β-Si3N4(0001) with 6.0 Si–H bonds and 6.0 NH groups per nm², one impact of a neutral 25 eV Ar atom, normal incidence, aimed 0.1 Å from the highest Si atom, on a line passing 0.90 Å from an H 1.0 Å above the top and 0.10 Å from an Si 0.1 Å below the top, slab at 0 K, depths below the host's highest atom, negative above it by r²SCAN molecular dynamics (remark: one trajectory, not a mean) -> depth of the projectile (at 1.2 fs) -3.83 Å, depth of the projectile (at 7.1 fs) -3.18 Å, depth of the projectile (at 13 fs) -2.54 Å, depth of the projectile (at 18.9 fs) -1.93 Å, depth of the projectile (at 26.3 fs) -1.27 Å, depth of the projectile (at 28.4 fs) -1.15 Å
initially bare Si(100), with buckled dimers (p(2×2)), after adding 13.5 F per nm², one impact of a neutral 50 eV Ar atom, incident at 55° from the normal, on a line that passes 1.98 Å from F 1.0 Å above the top and 0.81 Å from F 0.9 Å above the top, slab at 0 K, at the moment of the greatest force on the projectile by r²SCAN molecular dynamics (remark: the slab is thin for this impact; one trajectory, not a mean) -> depth of the projectile (below the host's highest atom, negative above it) -1.61 Å